Al6Re (Cmcm), at stoichiometry
functional: RPBE + transition-state theory with r2SCAN vibrations
remark: the same calculation in r2SCAN missed its lab check on diffusion in compounds; a lower path may exist
Arrhenius activation energy at 300 °C of the net-transport (not tracer) diffusivity of whole formula units (along b): 3.98 eV
log10 of the net-transport (not tracer) diffusivity of whole formula units in cm²/s at 100 °C (along b): -51.5
log10 of the net-transport (not tracer) diffusivity of whole formula units in cm²/s at 300 °C (along b): -32.8
log10 of the net-transport (not tracer) diffusivity of whole formula units in cm²/s at 400 °C (along b): -27.6